Computed values

With r2SCAN ΔSCF, we obtain for an O atom (neighbours Ga at 1.81 Å (which has 4 O), Zn at 1.97 Å (5 O), In at 2.10 Å (5 O); 3.6 Å from the defect) at interstitial H (charge -1; as H on metal; nearest metals Ga at 1.6 Å, Zn at 1.7 Å, In at 2.9 Å, Zn at 3.0 Å and Zn at 3.5 Å) in InGaZnO4 (amorphous) (remark: not checked against measurements; a learned potential made the glass; usually not the lowest form at this charge; includes a lasting rearrangement of the glass; without the cell's charged background, about 0.2 eV higher per unit of positive charge) an O 1s BE shift vs. mean O BE of the defect-free film of -0.17 eV.